GGA-PBEsol gives GaAlBNAs2 (Cm) an avg. NN distance (B) of 1.786 angstrom and an avg. NN distance (Al) of 2.109 angstrom.